DFT results

Calculations on antipolar orthorhombic (Pbca) ZrO2 with Sc on 6.25% of the cation sites and W on 3.12% of the cation sites (stress-free, one quasi-random Zr29Sc2WO64 cell) with r2SCAN+rVV10 yield a mean Sc charge state from Bader partitioning, positive for electron loss of 2.14 e, a mean Zr charge state from Bader partitioning, positive for electron loss of 2.69 e, a mean W charge state from Bader partitioning, positive for electron loss of 3.14 e and a mean O charge state from Bader partitioning, positive for electron loss of -1.33 e.